Calculated properties

PBEsol predicts that TaNbP2 (space group Pc) has an energy of mixing from NbP and TaP in the I41md structure of -1.586 meV/atom.
PBEsol predicts that Ta$_3$NbP$_4$ (space group C2) has an energy of mixing from NbP and TaP in the I41md structure of -1.293 meV/atom.